Computed values

Compound  Symmetry  Case  Method  Work function [eV]
RhPt6Ge  Cmcm, No. 63  (191) facet  r2SCAN  5.42
ordered Ta1.5Nb0.5Ni  Cmmm, No. 65  (112) facet, no spin  r2SCAN  4.20
Zr6Ru6OsAl  R-3, No. 148  (10-11) facet  r2SCAN  3.82
Fe2Co4PdPt8Al  P4/mmm, No. 123  (114) facet  r2SCAN  5.02
Nb4Ni14TlTe2  I4/mmm, No. 139  (001) facet, no spin  r2SCAN  2.91
NiTi2S4  C2/m, No. 12  (001) facet  r2SCAN  4.67
FePd13  C2/m, No. 12  (101) facet  r2SCAN  5.01
Cr5B4  Immm  (121) surface  r2SCAN  5.05